compound & space group & case & method & remark & result \\
\hline
Hf3SSe5 & P3m1, No. 156 & neutral hafnium vacancy (site 3 of 3), 63 atoms per supercell, pure elements as reference & DFT-LDA & doubtful: it includes the strain energy of another functional's geometry & formation energy E_f 7.0 eV \\
SrCaTi2O6 & I-42m, No. 121 & neutral oxygen vacancy (site 2 of 2), 40-site supercell & r2SCAN meta-GGA & doubtful: the moment doesn't fit the electron count, so bands are partly filled on this k-mesh & total magnetization of the cell 1.778 Bohr magnetons; largest local spin magnetic moment μ_spin 0.115 Bohr magnetons \\
WSSe & P-3m1, No. 164 & - & r²SCAN+D3(BJ) & - & average volume per atom 19 Å^3/atom \\
MnTe (manganese telluride) & P6_3/mmc, No. 194 & nickel-on-manganese substitution, 1 of 18 replaced & DFT (PBEsol) & doubtful & ΔE_sub 0.2 eV \\
Fe8Co4NiPd3 & Pmm2, No. 25 & - & PET-OMat-S (machine-learned potential) & doubtful: the cell and its end members may not have kept one structure & excess enthalpy over a mechanical mixture of Pmma Fe2CoNi and Pmma Fe2CoPd 40.90 meV/atom \\
ordered Ge0.375Si0.625 & Pmm2, No. 25 & bismuth-on-germanium substitution (site 2 of 2), +1.5% biaxial strain in the (001) plane, 1/12 doping & DFT (PBEsol) & - & ΔE_sub 1.4 eV \\
(100)-oriented Pb3Sn2SeTe4 surface & I4mm, No. 107 & film 4.5 angstroms in thickness & DFT (PBEsol) & - & E_vac − E_VBM 4.6 eV \\
In2GaAlP4 & Cm & (010) surface, 4.0 Å film & DFT (PBEsol) & - & surface energy σ 0.6 J/m^2 \\